r²SCAN gives Ca3LaRh2 in C2/m, no. 12 a resistivity times mean free path along worst axis of 47.7 ×10⁻¹⁶ Ω m².
r²SCAN predicts that FePt7Cu4 in C2/m has a resistivity times mean free path along worst axis of 20.8 ×10⁻¹⁶ Ω m² and a spin polarisation of current of 37 %.
r²SCAN gives LaPdSi3 in I4mm a resistivity times mean free path along worst axis of 45.6 ×10⁻¹⁶ Ω m².
r²SCAN predicts that ScTiB3 in Cmcm, no. 63 has a resistivity times mean free path along worst axis of 32.8 ×10⁻¹⁶ Ω m².
r²SCAN predicts that Hf2TiNi2Rh2As4 in Pm, no. 6 has a resistivity times mean free path along worst axis of 55.7 ×10⁻¹⁶ Ω m².
r²SCAN predicts that WFeSi in Pnma, no. 62 has a resistivity times mean free path along worst axis of 24.6 ×10⁻¹⁶ Ω m².
r²SCAN predicts that RhPd5Au6 in Immm has a resistivity times mean free path along worst axis of 13.7 ×10⁻¹⁶ Ω m² and a spin polarisation of current of 65 %.
r²SCAN predicts that Tb6Ni2Ga in Immm, no. 71 has a resistivity times mean free path along worst axis of 42.9 ×10⁻¹⁶ Ω m².
r²SCAN predicts that V3B3C in Cmcm, no. 63 has a resistivity times mean free path along worst axis of 33.2 ×10⁻¹⁶ Ω m².
r²SCAN gives Sc2MgRh in Immm, no. 71 a resistivity times mean free path along worst axis of 27.2 ×10⁻¹⁶ Ω m².
r²SCAN predicts that CaLaGa2 in Amm2 has a resistivity times mean free path along worst axis of 35.9 ×10⁻¹⁶ Ω m².
r²SCAN predicts that ScCo6Si4 in P-6m2, no. 187 has a resistivity times mean free path along worst axis of 26.2 ×10⁻¹⁶ Ω m² and a spin polarisation of current of 17 %.
r2SCAN+rVV10 gives BaYbCdP2 in Cmc2_1, no. 36 a resistivity times mean free path along worst axis of 841 ×10⁻¹⁶ Ω m².
r²SCAN predicts that Sr6Mg5In in Cmmm has a resistivity times mean free path along worst axis of 21.7 ×10⁻¹⁶ Ω m².
r²SCAN predicts that BaGa2Al4 in Cmmm, no. 65 has a resistivity times mean free path along worst axis of 26.3 ×10⁻¹⁶ Ω m².
r²SCAN predicts that CoPt4 in I4/mmm, no. 139 has a resistivity times mean free path along worst axis of 9.87 ×10⁻¹⁶ Ω m² and a spin polarisation of current of 11 %.
r²SCAN gives CaY2ScAs4 in P2/m, no. 10 a resistivity times mean free path along worst axis of 31.2 ×10⁻¹⁶ Ω m².
r²SCAN gives HfTiSi4 in Amm2, no. 38 a resistivity times mean free path along worst axis of 59.8 ×10⁻¹⁶ Ω m².
r²SCAN predicts that Rh2PtSb in P4/mmm has a resistivity times mean free path along worst axis of 15.8 ×10⁻¹⁶ Ω m².
r²SCAN predicts that Mg3Pd2Ga2 in R-3m, no. 166 has a resistivity times mean free path along worst axis of 59.4 ×10⁻¹⁶ Ω m².
r²SCAN predicts that Ca6Cu2Si7 in C2/m has a resistivity times mean free path along worst axis of 210 ×10⁻¹⁶ Ω m².
r²SCAN predicts that Mg4MnAu5 in P4/mmm has a resistivity times mean free path along worst axis of 15.4 ×10⁻¹⁶ Ω m².
r2SCAN+rVV10 gives Ba2GaBiP in P2_1/m, no. 11 a resistivity times mean free path along worst axis of 365 ×10⁻¹⁶ Ω m².
r²SCAN predicts that Cu2Ag4Au5 in Pbam, no. 55 has a resistivity times mean free path along worst axis of 19.1 ×10⁻¹⁶ Ω m².